DFT results

* SrY2Zn3 (P4/mmm): r2SCAN (remark: metallic, and in good metals electrons carry most of the heat) B/G 1.64, vl 4.16 km/s, speed of sound (transverse waves) 2.41 km/s, mean sound speed 2.68 km/s, Debye characteristic temperature 274 K, lower limit of lattice thermal conductivity 0.59 W/m·K
* Ta2Te3 (P21/m): r²SCAN+rVV10 stiffness matrix element C44 60.2 GPa, stiffness matrix element C55 20.8 GPa, stiffness matrix element C66 19.7 GPa, stiffness matrix element C15 -9.0 GPa, stiffness matrix element C25 -9.9 GPa, stiffness matrix element C35 -25.2 GPa